Calculated properties

Formula	Case	Functional	Remark	Result
helium–xenon neutral-atom pair in isolation	zero of energy at infinitely separated atoms, lowest electronic state obtained	scalar-relativistic r2SCAN	this method missed its lab check on noble gases' repulsion below 80 eV	pair interaction energy at an interatomic distance of 1.4 Å 10.14 eV; pair interaction energy at an interatomic distance of 1.5 Å 7.618 eV; pair interaction energy at an interatomic distance of 1.6 Å 5.698 eV; pair interaction energy at an interatomic distance of 1.8 Å 3.132 eV; pair interaction energy at an interatomic distance of 2 Å 1.681 eV; pair interaction energy at an interatomic distance of 2.2 Å 0.883 eV
chlorine–scandium neutral-atom pair in isolation	zero of energy at infinitely separated atoms, lowest electronic state obtained	scalar-relativistic r2SCAN	not checked against measurements	pair interaction energy at an interatomic distance of 1 Å 77.99 eV; pair interaction energy at an interatomic distance of 1.1 Å 51.83 eV; pair interaction energy at an interatomic distance of 1.2 Å 35.04 eV; pair interaction energy at an interatomic distance of 1.3 Å 22.20 eV; pair interaction energy at an interatomic distance of 1.4 Å 13.34 eV; pair interaction energy at an interatomic distance of 1.5 Å 7.140 eV
zinc–tantalum neutral-atom pair in isolation	zero of energy at infinitely separated atoms, lowest electronic state obtained	scalar-relativistic CCSD(T)	not checked against measurements	pair interaction energy at an interatomic distance of 0.8 Å 428.5 eV; pair interaction energy at an interatomic distance of 0.9 Å 255.5 eV
boron–hafnium neutral-atom pair in isolation	zero of energy at infinitely separated atoms, lowest electronic state obtained	scalar-relativistic CCSD(T)	not checked against measurements	pair interaction energy at an interatomic distance of 0.15 Å 10614.4 eV; pair interaction energy at an interatomic distance of 0.2 Å 5842.9 eV; pair interaction energy at an interatomic distance of 0.25 Å 3539.4 eV; pair interaction energy at an interatomic distance of 0.35 Å 1562.6 eV; pair interaction energy at an interatomic distance of 0.4 Å 1086.3 eV; pair interaction energy at an interatomic distance of 0.45 Å 772.0 eV
an isolated pair of neutral H and Mg atoms	lowest electronic state found, relative to the separate atoms	scalar-relativistic PBE0	not checked against measurements	pair interaction energy at an interatomic distance of 0.05 Å 2541.3 eV; pair interaction energy at an interatomic distance of 0.07 Å 1641.2 eV; pair interaction energy at an interatomic distance of 0.1 Å 997.6 eV; pair interaction energy at an interatomic distance of 0.125 Å 710.8 eV; pair interaction energy at an interatomic distance of 0.15 Å 527.0 eV; pair interaction energy at an interatomic distance of 0.2 Å 312.7 eV
an isolated pair of neutral Be and Cd atoms	lowest electronic state found, relative to the separate atoms	scalar-relativistic Hartree-Fock	not checked against measurements	pair interaction energy at an interatomic distance of 0.125 Å 8807.4 eV; pair interaction energy at an interatomic distance of 0.15 Å 6401.5 eV; pair interaction energy at an interatomic distance of 0.2 Å 3799.7 eV; pair interaction energy at an interatomic distance of 0.25 Å 2436.9 eV; pair interaction energy at an interatomic distance of 0.3 Å 1611.8 eV; pair interaction energy at an interatomic distance of 0.35 Å 1100.4 eV
lithium–molybdenum neutral-atom pair in isolation	zero of energy at infinitely separated atoms, lowest electronic state obtained	scalar-relativistic Hartree-Fock	not checked against measurements	pair interaction energy at an interatomic distance of 0.1 Å 8643.0 eV; pair interaction energy at an interatomic distance of 0.125 Å 5967.8 eV; pair interaction energy at an interatomic distance of 0.15 Å 4318.1 eV; pair interaction energy at an interatomic distance of 0.2 Å 2519.6 eV; pair interaction energy at an interatomic distance of 0.25 Å 1637.9 eV; pair interaction energy at an interatomic distance of 0.3 Å 1130.5 eV
an isolated pair of neutral V and Ru atoms	lowest electronic state found, relative to the separate atoms	scalar-relativistic r2SCAN	not checked against measurements; r2SCAN's free V atom has a configuration that isn't the lowest in CCSD(T)	pair interaction energy at an interatomic distance of 1.5 Å 0.628 eV; pair interaction energy at an interatomic distance of 1.6 Å -2.100 eV; pair interaction energy at an interatomic distance of 1.8 Å -3.742 eV
an isolated pair of neutral K and As atoms	lowest electronic state found, relative to the separate atoms	scalar-relativistic CCSD(T)	not checked against measurements	pair interaction energy at an interatomic distance of 0.9 Å 169.8 eV; pair interaction energy at an interatomic distance of 1 Å 113.4 eV; pair interaction energy at an interatomic distance of 1.1 Å 75.34 eV; pair interaction energy at an interatomic distance of 1.2 Å 49.98 eV; pair interaction energy at an interatomic distance of 1.3 Å 33.34 eV; pair interaction energy at an interatomic distance of 1.4 Å 22.48 eV
germanium–krypton neutral-atom pair in isolation	zero of energy at infinitely separated atoms, lowest electronic state obtained	scalar-relativistic LDA	not checked against measurements	pair interaction energy at an interatomic distance of 0.25 Å 11625.4 eV; pair interaction energy at an interatomic distance of 0.3 Å 7494.4 eV; pair interaction energy at an interatomic distance of 0.35 Å 5005.9 eV; pair interaction energy at an interatomic distance of 0.4 Å 3499.4 eV; pair interaction energy at an interatomic distance of 0.45 Å 2496.8 eV; pair interaction energy at an interatomic distance of 0.5 Å 1824.0 eV
an isolated pair of neutral Sr and Sb atoms	lowest electronic state found, relative to the separate atoms	scalar-relativistic ωB97M-V	not checked against measurements	pair interaction energy at an interatomic distance of 1.3 Å 78.44 eV; pair interaction energy at an interatomic distance of 1.4 Å 54.40 eV; pair interaction energy at an interatomic distance of 1.5 Å 37.76 eV; pair interaction energy at an interatomic distance of 1.6 Å 26.28 eV; pair interaction energy at an interatomic distance of 1.8 Å 12.81 eV; pair interaction energy at an interatomic distance of 2 Å 6.061 eV
iron–platinum neutral-atom pair in isolation	zero of energy at infinitely separated atoms, lowest electronic state obtained	scalar-relativistic Hartree-Fock	not checked against measurements	pair interaction energy at an interatomic distance of 0.3 Å 11060.7 eV; pair interaction energy at an interatomic distance of 0.35 Å 7313.0 eV; pair interaction energy at an interatomic distance of 0.4 Å 4949.0 eV; pair interaction energy at an interatomic distance of 0.45 Å 3466.9 eV; pair interaction energy at an interatomic distance of 0.5 Å 2496.8 eV; pair interaction energy at an interatomic distance of 0.6 Å 1347.3 eV
carbon–iodine neutral-atom pair in isolation	zero of energy at infinitely separated atoms, lowest electronic state obtained	scalar-relativistic CCSD(T)	not checked against measurements	pair interaction energy at an interatomic distance of 0.2 Å 6054.1 eV; pair interaction energy at an interatomic distance of 0.25 Å 3761.4 eV; pair interaction energy at an interatomic distance of 0.3 Å 2477.4 eV; pair interaction energy at an interatomic distance of 0.35 Å 1724.7 eV; pair interaction energy at an interatomic distance of 0.4 Å 1251.5 eV; pair interaction energy at an interatomic distance of 0.45 Å 928.9 eV
vanadium–krypton neutral-atom pair in isolation	zero of energy at infinitely separated atoms, lowest electronic state obtained	scalar-relativistic Hartree-Fock	not checked against measurements	pair interaction energy at an interatomic distance of 0.6 Å 809.2 eV; pair interaction energy at an interatomic distance of 0.7 Å 499.5 eV; pair interaction energy at an interatomic distance of 0.8 Å 316.3 eV; pair interaction energy at an interatomic distance of 0.9 Å 202.5 eV; pair interaction energy at an interatomic distance of 1 Å 132.5 eV; pair interaction energy at an interatomic distance of 1.1 Å 88.28 eV
aluminum–manganese neutral-atom pair in isolation	zero of energy at infinitely separated atoms, lowest electronic state obtained	scalar-relativistic Hartree-Fock	not checked against measurements	pair interaction energy at an interatomic distance of 1.6 Å 8.079 eV; pair interaction energy at an interatomic distance of 1.8 Å 4.427 eV; pair interaction energy at an interatomic distance of 2 Å 2.443 eV; pair interaction energy at an interatomic distance of 2.2 Å 1.202 eV
hydrogen–vanadium neutral-atom pair in isolation	zero of energy at infinitely separated atoms, lowest electronic state obtained	scalar-relativistic Hartree-Fock	not checked against measurements	pair interaction energy at an interatomic distance of 0.25 Å 382.7 eV; pair interaction energy at an interatomic distance of 0.3 Å 260.7 eV; pair interaction energy at an interatomic distance of 0.35 Å 181.4 eV; pair interaction energy at an interatomic distance of 0.4 Å 128.5 eV; pair interaction energy at an interatomic distance of 0.45 Å 92.85 eV; pair interaction energy at an interatomic distance of 0.5 Å 68.30 eV
potassium–ruthenium neutral-atom pair in isolation	zero of energy at infinitely separated atoms, lowest electronic state obtained	scalar-relativistic LDA	not checked against measurements	pair interaction energy at an interatomic distance of 2 Å -0.836 eV; pair interaction energy at an interatomic distance of 2.2 Å -1.161 eV; pair interaction energy at an interatomic distance of 2.4 Å -1.382 eV; pair interaction energy at an interatomic distance of 2.6 Å -1.514 eV
krypton–tungsten neutral-atom pair in isolation	zero of energy at infinitely separated atoms, lowest electronic state obtained	scalar-relativistic ωB97M-V	not checked against measurements; lacks spin-orbit coupling, which matters here	pair interaction energy at an interatomic distance of 3 Å 0.159 eV; pair interaction energy at an interatomic distance of 3.25 Å 0.083 eV
an isolated pair of neutral Cu and Os atoms	lowest electronic state found, relative to the separate atoms	scalar-relativistic ωB97M-V	not checked against measurements	pair interaction energy at an interatomic distance of 0.35 Å 7748.2 eV; pair interaction energy at an interatomic distance of 0.4 Å 5233.1 eV; pair interaction energy at an interatomic distance of 0.45 Å 3663.9 eV; pair interaction energy at an interatomic distance of 0.5 Å 2632.1 eV; pair interaction energy at an interatomic distance of 0.6 Å 1397.5 eV; pair interaction energy at an interatomic distance of 0.7 Å 755.2 eV
niobium–gold neutral-atom pair in isolation	zero of energy at infinitely separated atoms, lowest electronic state obtained	scalar-relativistic CCSD(T)	not checked against measurements	pair interaction energy at an interatomic distance of 2.2 Å -1.831 eV
rubidium–bismuth neutral-atom pair in isolation	zero of energy at infinitely separated atoms, lowest electronic state obtained	scalar-relativistic MP2	not checked against measurements	pair interaction energy at an interatomic distance of 0.45 Å 5077.4 eV; pair interaction energy at an interatomic distance of 0.5 Å 3631.1 eV; pair interaction energy at an interatomic distance of 0.6 Å 1998.4 eV; pair interaction energy at an interatomic distance of 0.7 Å 1183.9 eV; pair interaction energy at an interatomic distance of 0.8 Å 723.5 eV; pair interaction energy at an interatomic distance of 0.9 Å 451.3 eV
nitrogen–silver neutral-atom pair in isolation	zero of energy at infinitely separated atoms, lowest electronic state obtained	scalar-relativistic Hartree-Fock	not checked against measurements	pair interaction energy at an interatomic distance of 0.45 Å 919.2 eV; pair interaction energy at an interatomic distance of 0.5 Å 683.1 eV; pair interaction energy at an interatomic distance of 0.6 Å 375.1 eV; pair interaction energy at an interatomic distance of 0.7 Å 209.8 eV; pair interaction energy at an interatomic distance of 0.8 Å 122.5 eV; pair interaction energy at an interatomic distance of 0.9 Å 74.80 eV
an isolated pair of neutral Be and Te atoms	lowest electronic state found, relative to the separate atoms	scalar-relativistic ωB97M-V	not checked against measurements	pair interaction energy at an interatomic distance of 1.5 Å 3.974 eV; pair interaction energy at an interatomic distance of 1.6 Å 1.454 eV; pair interaction energy at an interatomic distance of 1.8 Å -1.210 eV; pair interaction energy at an interatomic distance of 2 Å -2.004 eV
hydrogen–argon neutral-atom pair in isolation	zero of energy at infinitely separated atoms, lowest electronic state obtained	scalar-relativistic ωB97M-V	not checked against measurements	pair interaction energy at an interatomic distance of 0.05 Å 3727.2 eV; pair interaction energy at an interatomic distance of 0.07 Å 2391.1 eV; pair interaction energy at an interatomic distance of 0.1 Å 1433.5 eV; pair interaction energy at an interatomic distance of 0.125 Å 1014.1 eV; pair interaction energy at an interatomic distance of 0.15 Å 753.6 eV; pair interaction energy at an interatomic distance of 0.2 Å 463.2 eV